Simulation summary

## Li2AuIn [#216]
DFT-PBEsol results
remark: not checked against measurements
squared intraband plasma frequency in energy units, ħ²ω_p²: 55.9 eV²

## isolated Fe adatom on Co(0001)
RPBE results
adatom–Co bond length (shortest) at the lowest-barrier diffusion transition state: 2.26 angstrom
transition-state height above the clean surface's topmost atom, for the lowest-barrier hop: 1.79 angstrom
q_Bader at the saddle point of the easiest hop: 0.24 e
adatom spin moment magnitude (Hirshfeld) at the lowest-barrier hopping saddle point: 3.23 μB

## monoclinic HfO2 [#14], nearest-neighbor Si_Hf–V_O pair, charge +1, spin 1/2, on the O site with 3 Hf at a mean 2.08 Å, about C1 symmetry, nucleus: O with 4 Hf at 2.16 to 2.29 Å, 5.89 Å from the atom with the most spin
DD-PBE0 on HSE06 geometries results
remark: this charge is never the stable one
¹⁷O A_iso: -19.6 MHz
axial component of the ¹⁷O hyperfine tensor, (A∥ − A_iso)/2: -1.51 MHz
nuclear quadrupole coupling constant of ¹⁷O: -1.24 MHz
Voronoi spin population of the atom: 0.013 electrons

## non-crystalline In–Ga–Zn oxide with [In]:[Ga]:[Zn] = 1:1:2, H that isn't a hydroxyl's at an O vacancy holding one H (charge 0; with one electron trapped on metals)
LAK on r2SCAN geometries results
remark: not checked against measurements; a learned potential made the glass; such forms are almost never the stable ones; most sites may ionize in a larger cell
¹H hyperfine Fermi contact term (12-site average): 27 MHz
minimum isotropic ¹H HFCC across 12 sites: 4 MHz
highest isotropic hyperfine constant a_iso of ¹H across 12 sites: 107 MHz
variability (1 SD) of the Fermi contact term of the ¹H hyperfine interaction across 12 sites: 30 MHz

## bare W(110), bis(cyclopentadienyl)dimethylhafnium adsorbed on a full inhibitor layer of pyridine (bound by pyridine → C5H4N* + ½ H2; 4.7 per nm²), less one molecule per cell,, 1.48 nm² cell, gas at 10 Pa
transition-state theory on r2SCAN+rVV10 results
remark: not checked against measurements; with estimated vibrations
log10(equilibrium coverage) of the molecularly adsorbed species at 250 °C, as a fraction of sites and with reactions neglected: -2.7

## aqueous cleavage of the Ti-N bond of Ti(NH2)3-NHTi(NH2)3 (a cluster model of a nitrogen-rich nitride of Ti) by H3PO4, 3 extra explicit H2O, [etchant] = 1 M, incoming ligand coordinates to the metal first
r2SCAN-D4/SMD//B3LYP-D4 results
remark: this method missed its lab check; in ωB97M-V/SMD it lies below a neighboring minimum, so is no barrier from that side; includes the metal's uptake of water; the metal may hold too few waters; forms with a further bridge, which can be much lower, were left out
ΔG of TS1 for Ti-O bond formation at 25 °C with respect to the separate reactants: -377.8 kJ mol⁻¹

## amorphous In-Zn-O with In:Zn = 1:1, O atom (neighbours Zn at 1.97 Å (which has 4 O), In at 2.05 Å (5 O), In at 2.11 Å (6 O); 2.39 Å from the defect) at interstitial H (charge 0; as H on metal; nearest metals Zn at 1.8 Å, Zn at 1.8 Å, In at 2.9 Å, In at 3.0 Å and Zn at 3.2 Å)
DFT-r2SCAN results
remark: a learned potential made the glass; the structure isn't a minimum in HSE06; this form is never the stable one in HSE06
A_iso(¹⁷O): -28.0 MHz
smallest-magnitude principal value of the ¹⁷O hyperfine tensor: -4.2 MHz
principal ¹⁷O hyperfine coupling constant of intermediate magnitude: -4.7 MHz
¹⁷O hyperfine principal value (largest in magnitude): -75.2 MHz

## Mo5Si3 [#140], (100) facet, outer planes as cut: Si2/Mo2/Mo2/Si2 at depths of 0.0/0.6/1.0/1.6 Å, axes: 9.7 × 9.7 × 4.9 Å
RPBE//rev-vdW-DF2 results
remark: not checked against measurements
surface formation energy (at mid-range chemical potentials): 2.2 J/m^2